Calculated properties

Crystal & Symmetry & Case & Functional & Calculated band gap [eV] \\
\hline
VOF₂ (vanadium oxydifluoride) & Imm2, #44 & 90° spiral spin structure & LDA+U & 1.50 \\